rev-vdW-DF2 gives CoH(PF$_3$)$_4$* on Si-terminated CoSi$_2$(111) precovered with 6.1 Si*/nm² (1.49 nm² cell) a longest Co–P bond in the adsorbed species of 2.07 Å, a longest F–P bond in the adsorbed species of 1.58 Å and a d(Co–H) in the adsorbate of 1.50 Å.